Computed values

monoclinic WMoSe$_{2}$Te$_{2}$ (space group Pm, monoclinic), [100] axis strained uniaxially by -1% by rev-vdW-DF2 => a 6.018 angstrom, unit-cell parameter b 3.407 angstrom, lattice parameter c 13.66 angstrom, theoretical density 8.218 g/cm^3, mean nearest-neighbor separation 2.641 angstrom, shortest center-to-vertex distance in the Se coordination polyhedron 2.538 angstrom
full-Heusler CrRu$_{2}$Al (space group Fm$\bar{3}$m, cubic) by MACE-MPA-0 (machine-learned potential) (remark: not the ground state) => E$_{form}$ -0.37 eV/atom